Calculations on YScInAl (space group No. 99) with DFT-PBEsol yield a C13 of 65.01 GPa, a C33 of 86.67 GPa, a C44 of 64.60 GPa and a Poisson's ratio (Voigt–Reuss–Hill average) of 0.307.

Calculations on HfNbMn$_{2}$ (space group No. 123) with DFT-PBEsol yield a ΔE$_{f}$ of -0.2 eV/atom.

Calculations on ScAlF$_{6}$ (space group No. 225) with DFT-r2SCAN yield a ΔE$_{f}$ of -4.1 eV/atom.

With DFT-HSE06, we obtain for Gd2BiO2 (space group I4/mmm) (+1% uniaxial strain along [001]) a density of states within about 0.2 eV of the Fermi energy of 0.106 states/eV per atom, a spin polarization P close to the Fermi level of -1.49 %, a largest local spin magnetic moment μ$_{spin}$ of 6.933 Bohr magnetons, a strain energy of 0.620 meV/atom and a σ (uniaxial, tension positive) of 0.971 GPa.